Calculated properties

* intermediate in the aqueous oxidation of the Si-Sb bond of Si(OH)3-SbH2 (a cluster model of antimony-doped silicon) by HO2⁻, 3 further explicit waters, etchant at 1 mol/L, multistep oxidation; at this point: adduct: ωB97M-V/SMD//B3LYP-D4 Wiberg bond index of the Si–Sb bond to the leaving group 0.78, IAO charge on the central Si atom 1.56 e, IAO partial charge of the leaving antimony atom -0.01 e
* monoclinic hafnium dioxide, W-Si pair (W(Hf)–Si(Hf)), total spin moment of 0 μB in the +2 charge state and 1 μB in the +1 charge state: r²SCAN (remark: the host also self-traps holes; such energies were too low in their lab check) vertical PL energy, valence band hole captured by the defect at q = +1 1.73 eV, vertical excitation energy from the VBM to the defect level, initial charge state +2 3.40 eV
* interstitial H atom in the vicinity of the a-HfO2/a-InGaZn4O7 interface, depth of 5.8 Å in amorphous HfO2 from interface 2, 1 O neighbor(s) in charge state +1, 2 Hf neighbor(s) in charge state -1, EF = E_VBM of a-InGaZn4O7, referenced to molecular H2: HSE (remark: one site in one model; its depth differs with its charge; not checked against measurements) formation energy (q = -1) 4.53 eV
* amorphous In-Ga-Zn oxide (In:Ga:Zn = 1:2:1), O atom (bonded to 3 Ga; 3.87 Å from the defect) at an O vacancy (charge 0; the missing O was bonded to 1 In, 1 Ga and 1 Zn; nearest metals Ga at 1.7 Å, In at 1.8 Å, Zn at 1.9 Å, Ga at 3.7 Å and In at 4.0 Å): r²SCAN (remark: not checked against measurements; a learned potential made the glass; with the core hole its sign may differ) ΔEB(O 1s, initial state) with respect to the pristine-film O average 0.19 eV, initial-state chemical shift of the O 1s XPS binding energy from the same atom's defect-free value 0.02 eV
* reaction S(O)2(OH)(OOH) + SiF(OH)2(CH2SiH3) → H2SO4 + SiF(OH)2(OCH2SiH3) in aqueous solution, undissociated solutes at 1 mol L⁻¹ in pure water, no explicit solvent molecules: DLPNO-CCSD(T)/CBS//B3LYP-D4 plus ωB97M-V/SMD solvation (remark: checked against only a few measurements) free energy of reaction ΔGr (T = 25 °C) -328.3 kJ mol⁻¹
* amorphous In-Ga-Zn oxide (In:Ga:Zn = 1:3:2), Ga atom (bonded to 4 O; 3.41 Å from the defect) at an O vacancy with one H 2.5 Å away (charge -1; as H on metal; the missing O was bonded to 2 In, 1 Ga and 1 Zn; the metals nearest to the vacant site are In at 1.8 Å, In at 1.9 Å, Ga at 2.3 Å, Zn at 2.5 Å and Zn at 3.7 Å): r²SCAN (remark: not checked against measurements; a learned potential made the glass; metals trap two of the electrons, and in HSE06 such forms are almost never as stable as charge +1; without the cell's charged background, about 0.2 eV higher per unit of positive charge; with the core hole its sign may differ) ΔEB(Ga 1s, initial state) with respect to the pristine-film Ga average 0.09 eV, initial-state chemical shift of the Ga 1s XPS binding energy from the same atom's defect-free value -0.10 eV
* Pt (Fm-3m), free-standing 0.68 nm thick (111) film, 3 atomic layers, with 7.5 N atoms/nm² adsorbed in an ordered layer on the top face, 300 K, current along [10-1], by projection on atomic spheres: GGA-PBEsol (remark: the adsorbed layer is unstable against desorbing as molecules) ballistic conductance fraction on the N adatoms 3.0 %, ballistic conductance projected onto layer 1 from the top, normalized to the total 17.9 %, ballistic conductance projected onto layer 2 from the top, normalized to the total 38.0 %, ballistic conductance projected onto layer 3 from the top, normalized to the total 41.0 %
* TiN(111), with a full layer of NH in the places of the next N, O atom (in H2O, which has no bond to the surface; bonded to 2 H; accepting an H bond from N, donating an H bond to O) of reacted H2O2 (split into O (on Ti) and H2O (with no bond to the surface)), coverage 1.08 per nm²: r2SCAN ΔSCF on r2SCAN+rVV10 geometries (remark: its lab check passed, but had no case like this; an idealized termination; other products may be lower; a charge-transfer final state, so the main line may lie higher) EB(O 1s) (EF = 0, calibrated to one experimental line) 533.19 eV
* 4H-SiC (P63mc), Sc on Si's site next to interstitial O, 4H polytype, charge +1, spin 1, on the quasi-cubic site of Si, about C1 symmetry, nucleus: C with 3 Si at 1.85 to 1.88 Å and 1 Sc at 2.13 Å, 3.68 Å from the atom with the most spin: PBEsol on HSE06 geometries (remark: the ground state is unsure) isotropic ¹³C hyperfine coupling constant 14.5 MHz, b(¹³C) (where A∥ = a + 2b) 15.9 MHz, N↑ − N↓ in the atom's Voronoi cell 0.332 electrons
* SiH2(NEt2)2 adsorbed on chlorinated rutile TiO2(110), with 2.6 terminal Cl and 2.6 bridging Cl per nm², associative (non-dissociative) adsorption at 0.44 nm⁻²: r2SCAN+rVV10 (remark: the gap nearly closes, so it's sensitive to the cell and method; at best metastable, as a reacted form is lower in r2SCAN+rVV10) surface deformation energy 0.09 eV, distortion energy of the adsorbate, E_dist,ads 0.11 eV, adsorbate-surface interaction energy relative to the deformed fragments -1.43 eV, non-local dispersion part of the adsorption energy -0.74 eV
* initially bare W(110), then modified (added Cl: 7.1 per nm²), recoil ejection of WCl from the surface, kick along the outward normal to the group WCl as a whole with ligands that it shared with its neighbours, which has 10 W-W, 1 W-Cl and 2 Cl-W bonds to the surface and whose W lies 1.93 Å below the highest atom, 0.85 nm² cell at 0 K: r2SCAN molecular dynamics (remark: not checked against measurements) estimated kinetic energy of outward center-of-mass motion of escaped WCl for a recoil of 12.68 eV 0.12 eV, estimated kinetic energy of outward center-of-mass motion of escaped WCl for a recoil of 13.38 eV 0.78 eV, estimated kinetic energy of outward center-of-mass motion of escaped WCl for a recoil of 14.81 eV 2.27 eV
* zinc-blende ZnSe (F-43m), vacancy of Se next to a vacancy of Se, charge +2: r²SCAN QTAIM charge of a single Se atom 4.7 Å away from the defect centre -0.78 e, QTAIM charge of a single Se atom 4.8 Å away from the defect centre -0.79 e, QTAIM charge of a single Zn atom 4.9 Å away from the defect centre 0.77 e, QTAIM charge of a single Se atom 5.2 Å away from the defect centre -0.80 e, QTAIM charge of a single Se atom 5.9 Å away from the defect centre -0.79 e